| compound | symmetry | theory | net spin moment [Bohr magnetons per atom] |
|---|---|---|---|
| half-Heusler LiCaAs | No. 216 | DFT (r2SCAN) | 0.00 |
| In<sub>4</sub>Sb<sub>3</sub>P | No. 215 | r2SCAN+rVV10 | 0.00 |